First-principles data

Within optB86b-vdW on r²SCAN geometries, vacancy-mediated iridium diffusion in ZrN (#225) (Zr-site species + V_Zr pair, chemical-potential range cut off by elemental precipitation or spontaneous vacancies, stability against other compounds not imposed) (remark: the same calculation in r2SCAN missed its lab check; diffusion in real samples may be far faster) is found to have an activation energy of diffusion with equilibrium vacancies, Zr-rich of 5.32 eV and an activation energy of diffusion with equilibrium vacancies, N-rich of 2.50 eV.
An O atom (in HO2; bonded to H and O, and to In of the surface) of reacted H2O2 (split into HO2 (on In) and H (on O)) on clean bixbyite In2O3(111) surface (surface coverage 0.56 nm⁻²) was studied in r²SCAN ΔSCF on r²SCAN+rVV10 geometries (remark: other products may be lower; less sure, as electrons probably drifted into a level that the hole pulls down), where its E_B(O 1s) (adsorbate-free surface E_vac = 0, calibrated to one experimental line) equals 539.21 eV, its O 1s binding energy shift relative to the substrate peak equals 4.27 eV and its final-state (screening) contribution to the O 1s binding energy shift from the substrate line equals 1.33 eV.
Within PBEsol on HSE06 geometries, the Mg_{Al}–Cu_{i} complex in alpha-Al2O3 (#167) (q = +1, S = 1/2, approximately C1 symmetry) is found to have a total aluminum spin population of 0.01 electrons, a total copper spin population of 0.57 electrons, a total magnesium spin population of 0.00 electrons and a total oxygen spin population of 0.43 electrons.
CoH(PF3)4 on CoSi2(111) with Si termination and an H precoverage of 8.1 per nm² (simulation cell of 1.49 nm² in the surface plane) was studied in optB88-vdW//rev-vdW-DF2 (remark: the same calculation in rev-vdW-DF2 missed its lab check on clean surfaces; the layer has a lower arrangement that the search missed), where its surface binding energy of the adsorbate, E_b (negative if bound) equals -1.03 eV and its adsorption energy difference from the bare surface (positive if weaker) equals -0.29 eV.
Within r²SCAN+rVV10, the etch step (*Si)(*SiH)2SiCl + HF(g) → (*Si)(*SiH)SiClF + *SiH2 (HF breaking the Si-Si chain bond) on Si(110), with one H on each top Si atom (1.25 nm² cell) (remark: this method missed its lab check on barriers) is found to have a barrier height ΔE‡ above the adsorbed pre-reaction complex of 2.12 eV, a ΔE‡ measured from the separated reactants of 1.88 eV and a backward activation energy E_a,b of 1.69 eV.
the gas-phase ligand exchange GaF3 + SiH2I2 → GaF2I + SiH2FI was studied in ωB97M-V//ωB97X-D3(BJ) (remark: not checked against measurements), where its 298 K reaction enthalpy equals -106.2 kJ/mol, its Gibbs free energy change for the reaction at 100 °C and 1 bar equals -111.8 kJ/mol, its Gibbs free energy change for the reaction at 200 °C and 1 bar equals -113.3 kJ/mol, its Gibbs free energy change for the reaction at 300 °C and 1 bar equals -114.9 kJ/mol and its Gibbs free energy change for the reaction at 400 °C and 1 bar equals -116.4 kJ/mol.
Within TASK on r²SCAN+rVV10 geometries, a shorted capacitor of polar (Pca21) Hf0.5Zr0.5O2 (001) on Ti-ended TiN(111) and under Ta(110) (8 cation planes thick, ordered alloy, rock-salt TiN and bcc Ta strained to fit the film, abrupt single-domain model, polarization counted from cubic fluorite) (remark: not checked against measurements; such voltages were far off in lab checks, mostly with the wrong sign) is found to have a built-in voltage V_bi (top minus bottom electron barrier, D = 0) of 0.75 V.
Within DD-RSH-CAM, Ca on Al's site in InAlP2 (P-4m2) (remark: this method missed its lab check on levels) is found to have a full width at half maximum of the emission band at 300 K for electron capture at charge 0 of 0.28 eV.
Be on C's site next to a vacancy of C in C (Fd-3m) (in its lowest form at each charge) was studied in HSE06 hybrid DFT, where its acceptor ionization energy (0/−1) equals 2.00 eV, its pressure coefficient of the (0/-1) transition level relative to the valence band maximum equals 4 meV/GPa and its pressure derivative of the (0/-1) level depth below the conduction-band minimum equals 1 meV/GPa.
Within r²SCAN+rVV10 on rescaled PBEsol geometries, the Ni (223) surface (#225) (non-reconstructed, misoriented from the (111) plane) (remark: not checked against measurements) is found to have a workfunction of 4.77 eV. In the lab, Ni (fcc, Fm-3m) shows a work function of 5 eV (photoelectric).
Within ωB97X-D3(BJ), the protonolysis reaction BBrF2(g) + HF(g) → BF3(g) + HBr(g) is found to have a R_B–Br (reacting bond in reactant 1) of 1.90 angstrom, a MBO of the reacting B–Br bond in reactant 1 of 1.31, a net charge on the B atom in reactant 1 by Hirshfeld partitioning of 0.32 e, a length of the reacting H–F bond in the second reactant of 0.93 angstrom and a MBO of the reacting H–F bond in reactant 2 of 0.97.
Within r2SCAN meta-GGA, an O atom (bonded to 2 Ga and 2 Zn; 2.81 Å from the defect) at interstitial H (charge +1; as a hydroxyl; nearest metals Zn at 2.3 Å, Zn at 2.3 Å, Ga at 2.4 Å, Zn at 2.5 Å and Ga at 3.0 Å) in gallium zinc oxide (amorphous, 1 Ga per 1 Zn) (remark: not checked against measurements; a learned potential made the glass; without the cell's charged background, about 0.2 eV higher per unit of positive charge; with the core hole its sign may differ) is found to have an O 1s XPS binding energy shift (initial-state approximation) referenced to the mean of all O sites in the defect-free film of 0.79 eV and an O 1s binding energy shift in the initial-state approximation, relative to the same atom without the defect of 0.09 eV.